DFT results

| formula | space group | case | method | remark | enthalpy of formation [eV atom⁻¹] | experimental value |
|---|---|---|---|---|---|---|
| ellisite (AsS₃Tl₃) | R3m | - | PET-OMAD-S (machine-learned potential) | - | -0.28 | - |
| Nb5C2N3 | P-6m2 | - | r2SCAN | - | -0.92 | - |
| Al₂MgO₄ spinel | - | - | MACE-MPA-0 (machine-learned potential) | - | -3.13 | formation enthalpy = -2299.1 kJ/mol, or -3.4041 eV/atom (298.15 K, oxide melt solution calorimetry) |
| Ba₂FeO₆Ta | P4/mmm | - | PBE | - | -2.59 | - |
| Mg3Cd5S8 | Pm | - | LDA | - | -0.99 | - |
| AlBrCuP | R3m | 2D slab, 1 layer | MACE-MPA-0 (machine-learned potential) | doubtful: it includes the strain energy of another functional's geometry | -0.21 | - |
| WMoS2Te2 | Cm | sheet, 1 layer | PET-OMAD-S+D3(BJ) (machine-learned potential) | - | -0.36 | - |
| C₃GeSi₄ | P4̄3m | - | RPBE | doubtful: it includes the strain energy of another functional's geometry | 0.21 | - |
| Mo₂Si₆Ti | C222 | - | LDA | doubtful: it includes the strain energy of another functional's geometry | -0.54 | - |
| Hf3MoW2N6 | P3 | - | PBE | - | -1.03 | - |
| As₂Ga₃P | P6₃mc | - | PET-OMat-S+D3(BJ) (machine-learned potential) | - | -0.31 | - |
| BeO | P4₂/mnm | - | SevenNet-l3i5 (machine-learned potential) | - | -2.74 | BeO (bromellite, P63mc): formation enthalpy = -609.4 kJ/mol (298.15 K) |
| As₂B₃Sb | Imm2 | - | LDA | - | 0.14 | - |
| N₂TaV | P6̄ | - | SevenNet-l3i5 (machine-learned potential) | - | -1.06 | - |
| α-quartz O₂Si | - | - | SevenNet-l3i5 (machine-learned potential) | - | -2.79 | formation enthalpy = -3.146 eV/atom (alpha quartz, single crystal, 298.15 K) |
| Cd₂SSe | R3m | - | PET-MAD-S 1.6 (machine-learned potential) | - | -0.79 | - |
| Cd₂Te₃Zn | I4̄m2 | - | PBE+D3(BJ) | doubtful: it includes the strain energy of another functional's geometry | -0.26 | - |
| Pt₂SSe₄TeTi | - | 2D slab | revPBE | doubtful: it includes the strain energy of another functional's geometry | -0.51 | - |
| InGa2P3 | Imm2 | - | PET-OMAD-S (machine-learned potential) | - | -0.32 | - |
| AgBr₄Cu₃ | P4̄3m | - | vdW-DF-cx | - | -0.37 | - |
| AlO₃Sc perovskite | - | - | PBEsol | - | -3.40 | - |
| Bi2Sb4TeSe8 | - | sheet | PET-OMAD-S (machine-learned potential) | - | -0.25 | - |
| Pb₂SSe | R3̄m | - | LAK | doubtful: it includes the strain energy of another functional's geometry | -0.70 | - |
| VS2 | P-3m1 | - | PBE+D3(BJ) | - | -0.98 | - |